[SevenNet-l3i5 (machine-learned potential)] Pd5Pb7 [I4mm]: V/N = 24 Å3/atom
[PET-OMat-S (machine-learned potential)] Ta2Ir [I4/mcm]: V/N = 18 Å3/atom
[r2SCAN] Sc4HfNbCo6 [I4/mmm]: D(E) averaged from about 0.4 eV below to about 0.4 eV above E_F = 0.418 states/eV per atom, degree of spin polarisation around E_F = 51.75 %, max. atomic spin moment m_s = 1.250 μB
[r2SCAN] Ga6N5P [P31m]: V/N = 13 Å3/atom
[PBEsol] LiBiS2 [R-3m], (0001) in-plane biaxial strain of +0.75%: V/N = 21 Å3/atom
[LDA] CaZn5As4 [P-3m1]: heat of formation = -0.3 eV/atom
[rigid-ion Morse (force field)] Ca2TiSnO6 [Fm-3m]: Voigt-Reuss-Hill Poisson ratio ν_VRH = 0.261, isotropic aggregate V_P = 7.941 km/s, polycrystalline transverse sound velocity = 4.519 km/s, Debye temperature Θ_D from the average sound velocity = 650.8 K
[optB86b-vdW] BaSr2AlO [P4/mmm], fixed BaSr2InO cell: D(E) averaged from about 0.2 eV below to about 0.2 eV above E_F = 0.854 states/eV per atom